{"formula": "Li2BeSiS4", "sg": "No. 82", "xc": "r2SCAN", "electron density-of-states effective mass [m_e]": 0.43, "effective conduction band density of states (300 K) [cm^-3]": 7.2e+18, "energy distance from the lowest conduction band to the next [eV]": 1.33, "m_h* [m_e]": 1.4, "density of states effective mass of holes [m_e]": 1.5, "effective density of states at the valence band edge at 300 K [cm^-3]": 4.8e+19}
{"formula": "LaGdCu2O2S2", "sg": "No. 99", "xc": "r2SCAN", "S 3p orbital occupancy per atom": 4.9, "barycentre of the filled part of the S 3p band referenced to the valence band edge E_v [eV]": -3.85}
{"formula": "FeVO4", "sg": "No. 30", "xc": "r²SCAN+U", "m_e*[100] [m_e]": 1.5, "effective mass of electrons along the crystallographic b axis [m_e]": 2.5, "electron effective mass along the c axis [m_e]": 6.1}
{"formula": "CrO3", "sg": "No. 14", "xc": "r²SCAN+rVV10", "pressure derivative of the band gap [meV/GPa]": -12.6, "calculated band-gap deformation potential dE_g/d ln V [eV]": 0.15, "calculated logarithmic volume derivative of the minimum direct bandgap [eV]": 0.12, "K [GPa]": 11.6}
{"formula": "FrAgTl", "sg": "No. 11", "xc": "HSE06", "calculated band gap [eV]": 0.00}
{"formula": "ZrRuAl5", "sg": "No. 123", "xc": "r2SCAN", "Fermi-level density of states [per eV per atom]": 0.33}
{"formula": "Y5Ta2O12", "sg": "C2/m", "xc": "r2SCAN", "plasma energy [eV]": 1.70, "v_F,rms [×10⁵ m/s]": 4.87, "product of resistivity and mean free path [×10⁻¹⁶ Ω m²]": 82.5, "minimum plasma frequency [eV]": 0.03, "ħω_p (max) [eV]": 2.88, "ρλ along the most favorable axis [×10⁻¹⁶ Ω m²]": 28.7}
{"formula": "La8CuZn2", "sg": "C2/m", "xc": "r2SCAN", "remark": "metallic, and in good metals electrons carry most of the heat", "bulk/shear modulus ratio": 2.64, "speed of longitudinal sound waves [km/s]": 2.84, "transverse sound velocity [km/s]": 1.43, "v_m [km/s]": 1.60, "Debye temperature [K]": 153, "minimum lattice thermal conductivity [W/m-K]": 0.33}